Simulation summary

## gaseous SiF(NH3)⁺, singlet, cation of: amminefluorosilicon
ωB97X-D3(BJ) results
Si-F distance: 1.581 Å
Si-N distance: 2.008 Å
F-Si-N angle: 90 degrees

## adsorbed Rh cluster of size n = 2 on Si(110) whose top Si atoms each carry one H, lowest-energy configuration found, surface reaction allowed
HSE06+D3(BJ)//r²SCAN+rVV10 results
remark: the same calculation in r2SCAN+rVV10 missed its lab check; it reacts with the surface, and a lower structure may well be missing
binding energy per atom against isolated adatoms (positive if bound): 0.45 eV
binding energy per atom against free atoms (positive if bound): 4.35 eV

## the gas-phase reaction Si(CH3)3(N(CH3)2) + Si(OH)(CH3)(OSiH3)2 → Si(CH3)(OSiH3)2(OSi(CH3)3) + HN(CH3)2, second reactant: a molecular model of a silanol beside a methyl; surface modeled: a low-k organosilicate
ωB97X-D3(BJ) results
Si-O distance (new bond in the first product): 1.66 Å
Si-O Mayer bond order (new bond in the first product): 1.05
Hirshfeld charge on the Si at the reaction site in the first product: 0.46 e
H-N distance (new bond in the second product): 1.01 Å
H-N Mayer bond order (new bond in the second product): 0.98

## gas-phase dissociation AlCl2(NMe3) → AlCl(NMe3) + Cl
ωB97M-V//ωB97X-D3(BJ) results
remark: not checked against measurements
bond dissociation energy at 0 K: 3.62 eV

## gas-phase reaction TaF5(PMe3) → TaF5 + PMe3
PBE0-D3(BJ) results
Ta-P distance to the leaving ligand in the reactant: 2.705 Å
total Wiberg-Mayer bond order to the leaving ligand: 0.46
relaxed force constant of the bond that breaks: 103 N/m
Bader charge on the leaving ligand in the reactant: 0.23 e
electronic dissociation energy to unrelaxed fragments: 185 kJ/mol

## amorphous Si4O5N2 with one added K atom, defect charge +1, ensemble average over cells
r²SCAN+rVV10 on r²SCAN geometries results
remark: not checked against measurements; a learned potential made the glass
barrier to migrate 10 Å from its lowest site: 1.93 eV

## clean Pt(111) slab, etch step CH3Cl(g) → CH3 (on 1 Pt) + Cl (on 3 Pt) (CH3Cl breaking its C-Cl bond), 1.07 nm² slab cell
RPBE//r²SCAN+rVV10 results
remark: not checked against measurements; its electronic state is in doubt
adsorption energy before reaction (negative if bound): 0.21 eV
reaction energy (from the separated reactants to the product): -0.20 eV

## amorphous In-Ga-Zn oxide (In:Ga:Zn = 4:2:3), O atom (bonded to 2 In, 1 Ga and 1 Zn; to 2 In, 2 Ga and 1 Zn without the defect; 2.37 Å from the defect) at an O vacancy (charge +2; the missing O was bonded to 2 In and 1 Ga; nearest metals In at 2.3 Å, In at 2.3 Å, Ga at 2.4 Å, Zn at 2.6 Å and Zn at 3.4 Å)
r²SCAN results
remark: not checked against measurements; a learned potential made the glass; without the cell's charged background, about 0.2 eV higher per unit of positive charge; with the core hole its sign may differ
initial-state O 1s binding-energy shift (relative to its element's mean in the defect-free film): -0.10 eV
initial-state O 1s binding-energy shift (relative to the same atom without the defect): 0.11 eV

## niobium-doped 2H-MoSe2 (P63/mmc) at a doping concentration of 2.0×10²¹ cm⁻³ (12.5% of Mo sites), layered bulk, periodic dopants (q = 0), undoped r2SCAN+rVV10 cell, w/o SOC
HSE06 on r²SCAN+rVV10 geometries results
remark: not checked against measurements
shift of the valence band edge on doping (aligned at the host's cores): 0.256 eV
spectral weight kept by the valence band edge: 90 %
share of the valence band edge on Nb: 9.7 %
spin splitting of the valence band edge (minority minus majority): 0.162 eV
shift of the conduction band edge on doping (aligned at the host's cores): 0.097 eV
spectral weight kept by the conduction band edge: 95 %

## SiO2/Si0.5Ge0.5(001) strained to Si, Si atom (bonded to 2 O at 1.65 Å, 1 Si at 2.30 Å and 1 Ge at 2.39 Å; 0.6 Å into the amorphous SiO2 from the interface) in a stack
HSE results
remark: one small model of the interface; the alloy is an ordered stand-in
intrinsic-atomic-orbital (IAO) charge of Si (ground state): 1.06 e

## SiCH3 on the Si-terminated (111) surface of CoSi2
optB88-vdW//rev-vdW-DF2 results
remark: the same calculation in rev-vdW-DF2 missed its lab check
formation energy (against CH4(g), SiH4(g) and H2(g)): -0.32 eV

## ScAl [Pm-3m], Al on Sc's site paired with one Sc vacancy
r²SCAN results
remark: not checked against measurements
migration volume: 11.0 Å³
Vineyard attempt frequency: 5.6 THz
magnitude of the saddle's imaginary frequency: 2.5 THz

## Er-doped polar orthorhombic HfO2 (Pca2₁) with Er on 6.25% of cation sites and charge-compensating vacancies on 1.56% of O sites, film orientation (001), -2% biaxial strain, Hf30Er2O63 simulation cell, one quasi-random structure
r²SCAN+rVV10 results
mean Bader charge of Er: 2.19 e
mean Bader charge of Hf: 2.72 e
mean Bader charge of O: -1.37 e

## single F-for-O substitution in amorphous-phase In2O3
HISS results
remark: a learned potential made the glass; not checked against measurements; the sites that gave a value needn't be typical
standard deviation over sites of the reaction energy of filling the O vacancy (from ½F2, charge 0 when empty and +1 when filled, Fermi level at the conduction band minimum): 0.37 eV
standard deviation over sites of the reaction energy of filling the O vacancy (from ½F2, charge +2 when empty and +1 when filled, Fermi level at the conduction band minimum): 0.51 eV

## Ge-substituted GaN (P63mc, Ga-site dopant fraction 2.78%, dopant concentration 1.2×10²¹ cm⁻³), periodic neutral impurities, r2SCAN lattice of the undoped host, spin-orbit coupling neglected
r²SCAN results
remark: the same calculation in HSE06 missed its lab check
Fermi level above the valence band edge: 3.591 eV
rise of the absorption edge: 1.453 eV
optical effective mass of the electrons: 0.463 m_e
unscreened plasma energy: 1.91 eV

## platinum silicide [Pnma], (110)-oriented surface, outer planes as cut: Si/Si/Pt2/Si at depths of 0.0/0.4/1.0/1.5 Å, axes: 5.7 × 3.6 × 6.0 Å
rev-vdW-DF2 results
remark: not checked against measurements
surface energy (at mid-range chemical potentials): 1.56 J/m²
surface energy (Si-poor limit): 1.66 J/m²
surface energy (Si-rich limit): 1.45 J/m²

## a Ti vacancy in a stack of amorphous HfO2 between Ti3AlC(001) electrodes, in the electrode's outer plane at interface 1, at a site bonded to 4 Al + 1 C + 1 O, 7.2×10¹³ per cm²
LAK results
remark: one site in one model; includes a wider rearrangement of the stack; far spins add noise; not checked against measurements
formation energy at the electrode's Fermi level (against hcp Ti): 2.60 eV

## amorphous HfO2 surface bearing 6.7 OH groups per nm², reaction C6H11O* + H* → C6H12O at a full inhibitor layer of 3-hexyne (bound by hexyne + H* → C6H11*; 2.5 per nm²), in-plane cell area 1.19 nm²
transition-state theory on r²SCAN+rVV10 results
remark: this method missed its lab check on layers' densities and losses; one patch of a glass that a learned potential made
Arrhenius activation energy of the forward reaction (250 °C): 0.55 eV
log10 of the prefactor of the forward reaction in s⁻¹ (250 °C): 13.6
log10 of the rate constant of the forward reaction in s⁻¹ (250 °C): 8.2
log10 of the reverse rate constant in s⁻¹ (250 °C): 11.9
Arrhenius activation energy of desorption of the gaseous product (250 °C): 1.19 eV
log10 of the prefactor of desorption of the gaseous product in s⁻¹ (250 °C): 18.1

## β-Si3N4(0001) surface with 6.0 NH2 and 6.0 NH groups per nm², C atom (in C4H12NSi; bonded to 3 H and C; one of 3 alike) of the adsorbed product of the step N-H* + SiH2(NHtBu)2 → N-SiH2(NHtBu)* + tBuNH2, coverage = 0.67/nm2
r²SCAN on r²SCAN+rVV10 geometries results
remark: the product may have lower forms
Bader charge of C (ground state): 0.00 e
Bader charge of C (with the core hole, counting its charge): -1.10 e
adsorbate's gain of Bader electrons with the core hole (which overstates the charge transfer): 0.07
range of the initial-state C 1s shifts over the like atoms (highest less lowest): 0.09 eV

## Cu(111) (clean surface), tricarbonyl(trimethylenemethane)ruthenium adsorbed on a full inhibitor layer of pyridine (bound by pyridine → C5H4N* + ½ H2; 4.7 per nm²), in-plane cell area 1.48 nm²
transition-state theory on optB88-vdW//r²SCAN+rVV10 results
remark: not checked against measurements; with estimated vibrations
log10 of the rate constant of molecular desorption in s⁻¹ (150 °C): 11.6
log10 of the rate constant of molecular desorption in s⁻¹ (250 °C): 12.7

## amorphous gallium-zinc oxide (1:2 Ga:Zn), O atom (bonded to 2 Ga and 1 Zn; 2.66 Å from the defect) at interstitial H (charge +1; as a hydroxyl; nearest metals Ga at 2.4 Å, Zn at 2.4 Å, Zn at 2.4 Å, Zn at 2.7 Å and Zn at 2.9 Å)
HSE06 on r²SCAN geometries results
remark: such values missed their lab check; a learned potential made the glass; includes a lasting rearrangement of the glass
quadrupole coupling C_Q of ¹⁷O: 6.06 MHz

## aqueous cleavage of the Si-N bond of Si(OH)3-NH2 (a cluster model of silicon nitride) by water (helped by acetic acid), plus 3 explicit H2O, etchant conc. 1 M, proceeding associatively
B3LYP-D4/C-PCM results
remark: this method missed its lab check; ωB97M-V's Si-N barriers are far below those from measured etch rates
Gibbs energy rise at 25 °C (between the two points that set ωB97M-V's barrier): 12.6 kJ/mol

## the gas-phase dissociation Ir(C2H4)2⁻ → Ir(C2H4)⁻ + C2H4
ωB97M-V//ωB97X-D3(BJ) results
remark: not checked against measurements; unsure, as CCSD(T) disagrees; a ground state's spin is unsure; spin-contaminated
dissociation energy at 0 K: 2.43 eV

## gaseous LaF, name: lanthanum monofluoride
B2GP-PLYP-D3(BJ)//ωB97X-D3(BJ) results
remark: not checked against measurements; spin-contaminated
adiabatic electron affinity: 0.67 eV
anion vertical detachment energy: 0.76 eV

## the gas-phase reaction AlMe2Br → AlMeBr + Me
r²SCAN-D4//PBE0-D3(BJ) results
remark: not checked against measurements
bond dissociation enthalpy at 298 K: 317.1 kJ/mol

## Gd-doped polar orthorhombic HfO2 (Pca2₁) with Gd on 6.25% of cation sites and charge-compensating vacancies on 1.56% of O sites, (001) thin film under +1% epitaxial strain, equal biaxial, one Hf30Gd2O63 SQS supercell, single-domain, Cartesian 1 along the longest lattice vector of the polar cell, 3 along +P with fluorite as the zero of polarization
GGA-PBEsol results
remark: not checked against measurements
piezoelectric constant e33: -1.60 C/m²
piezoelectric constant e31: -1.91 C/m²
piezoelectric constant e32: -1.48 C/m²
piezoelectric constant e15: -0.36 C/m²
piezoelectric constant e24: 0.56 C/m²

## amorphous SiO2 surface bearing 4.1 OH groups per nm², reaction [C4H9O3P]H* + Ru(EtCp)(dmpd) → [C4H9O3P]Ru(EtCp)* + Hdmpd (Ru(EtCp)(dmpd) = (2,4-dimethylpentadienyl)(ethylcyclopentadienyl)ruthenium) at a full inhibitor layer of butylphosphonic acid (bound by BuPO3H2 + OH* → PC4H10O3* + H2O; 3.4 per nm²), surface cell area 1.45 nm², p = 10 Pa
transition-state theory on optB88-vdW//r²SCAN+rVV10 results
remark: not checked against measurements; one patch of a glass that a learned potential made; the separated products may be too high; the slab has a lower form; with estimated vibrations
Arrhenius activation energy of desorption of the gaseous product (250 °C): 1.69 eV
log10 of the rate constant of desorption of the gaseous product in s⁻¹ (250 °C): -2.1

## a rearranged form of bare β-Ga2O3(010), after replacing 7.3 O per nm² by 2 F each, 1.37 nm² cell
r²SCAN+rVV10 results
remark: a rebuilt layer, which a real surface needn't reach
shift of the vacuum level from the unmodified surface (against the potential deep in the slab): 0.40 eV

## scandium and niobium co-doped Hf0.5Zr0.5O2, monoclinic P21/c polymorph, 12.5% and 12.5% of cation sites respectively, no applied stress, one SQS realization with cell contents Hf12Zr12Sc4Nb4O64
r²SCAN results
remark: not checked against measurements
mean optical permittivity: 4.89

## bare Ru(0001), (cyclopentadienyl)tris(dimethylamido)hafnium adsorbed on a full inhibitor layer of 1,2,4-triazole (bound by triazole → C2H3N3*; 3.8 per nm²), less one molecule per cell,, 1.57 nm² cell
transition-state theory on rev-vdW-DF2//r²SCAN+rVV10 results
remark: not checked against measurements; with estimated vibrations
Arrhenius activation energy of molecular desorption (250 °C): 0.93 eV
log10 of the rate constant of molecular desorption in s⁻¹ (150 °C): 8.0
log10 of the rate constant of molecular desorption in s⁻¹ (250 °C): 10.1
log10 of the rate constant of molecular desorption in s⁻¹ (350 °C): 11.6

## Y–O bond cleavage in Y(OH)2(H2O)-OY(OH)2(H2O) (a cluster model of Y2O3) by HF2⁻ in aqueous solution, 3 extra explicit H2O, [etchant] = 1 M, incoming ligand coordinates to the metal first
PBE0-D3(BJ)/SMD//B3LYP-D4 results
remark: this method missed its lab check; includes the metal's uptake of water; the metal may hold too few waters; forms with a further bridge, which can be much lower, were left out
Gibbs energy of the reactant complex relative to the separated reactants (25 °C): -55.2 kJ/mol
Gibbs energy of the first transition state relative to the separated reactants (Y-F forms, 25 °C): -35.5 kJ/mol
Gibbs energy of the first intermediate relative to the separated reactants (with the bond whole and a new group other than water on the metal, 25 °C): -89.9 kJ/mol
Gibbs energy of the second transition state relative to the separated reactants (Y-F forms, 25 °C): -54.9 kJ/mol
Gibbs energy of the second intermediate relative to the separated reactants (with the bond whole and a new group other than water on the metal, 25 °C): -112.4 kJ/mol
Gibbs energy of the third transition state relative to the separated reactants (Y-O breaks, 25 °C): -75.3 kJ/mol

## slab model of the orthorhombic Pca21 ZrO2 (100) surface (free-standing, 6 cation layers), polar axis c, 1×2 cell, bare, doped with 1 Al for Zr and 1 interstitial H per 51 Å² cell, dopants in the outermost cation layer
one-shot HSE06 on r²SCAN+rVV10 orbitals and geometries results
remark: not checked against measurements; the doped film is only metastable; the k-mesh can miss a band edge
ionisation energy (face near the dopants): 8.34 eV
ionisation energy (far face): 8.35 eV
electron affinity (face near the dopants): 3.12 eV
electron affinity (far face): 3.13 eV
calculated band gap (counting any surface states): 5.22 eV